BAl2Sb2As in P3m1, #156 was studied in MS2, where its D(E) averaged from about 0.2 eV below to about 0.2 eV above EF equals 0.083 states/eV per atom.

Ta2O5 in Cmmm, #65 (-1% biaxial strain in the (010) plane) was studied in LDA (remark: doubtful), where its electron effective mass m* equals 0.38 m_e.